DFT results

| Compound | Case | Functional | Remark | Arrhenius activation energy E_a with the adsorbed state as initial state, T = 400 °C [eV] | log10 k_fwd (k_fwd in s⁻¹, adsorbed reactant) at 400 °C | Common logarithm of the rate coefficient for the reverse process (per second) at 400 °C | log10 of the reaction probability at 400 °C |
|---|---|---|---|---|---|---|---|
| amorphous HfO2 surface with an OH density of 6.7 nm⁻² | reaction O-H* + MoO2Cl2 → O-MoO2Cl* + HCl at a full inhibitor layer of bis(dimethylamino)dimethylsilane (bound by SiMe2(NMe2)2 + H* → SiC4H12N* + C2H7N; 1.7 per nm²), less one molecule per cell,, A = 1.19 nm², P = 10 Pa | transition-state theory on rev-vdW-DF2//r²SCAN+rVV10 | not checked against measurements; a lower path may exist; from a constrained structure, not a true saddle; includes a rearrangement of the surface; one patch of a glass that a learned potential made; the top may be a constrained point on the way into the layer; with estimated vibrations | 0.77 | 7.4 | 9.2 | -1.6 |